a single Mo adatom on Ta(110) with Si in a quarter of its top layer / PBEsol (remark: not checked against measurements; the adatom is metastable, as it's lower once it enters or rearranges the surface; it may sink or react before it hops; the added element's arrangement is assumed) / exchange diffusion barrier with a surface atom 0.851 eV
a single Ni adatom on Rh(100) / r2SCAN+rVV10 (remark: this method missed its lab check on barriers; the program warned about an electronic state) / exchange diffusion barrier with a surface atom 1.305 eV
isolated Mo_ad on Ti(0001) (biaxial tension, ε = 3%) / PBEsol (remark: not checked against measurements; functionals disagree on its spin) / exchange diffusion barrier with a surface atom 0.236 eV